DFT results

PBE run on rhombohedral Cd7S5Se2 in R3m, #160 finished: mean electron effective mass = 0.09 electron masses
PBE run on orthorhombic RbLiTa2O6 in Amm2, #38, (001)-plane biaxial strain: -3% finished: mean electron effective mass = 0.52 electron masses
RPBE run on rhombohedral Ga2PSb in R3m, #160, (0001)-plane biaxial strain: +1% finished: calculated band gap = 0.00 eV
PBEsol run on SrPt2As2 in P4/nmm, -3% biaxial strain in the (001) plane finished: lattice constant a = 4.300 Å, lattice constant c = 10.36 Å, density = 10.88 g/cm³, mean distance to the nearest neighbour = 2.655 Å, shortest distance from As to its first shell of neighbours = 2.465 Å, longest distance from As to its first shell of neighbours = 2.568 Å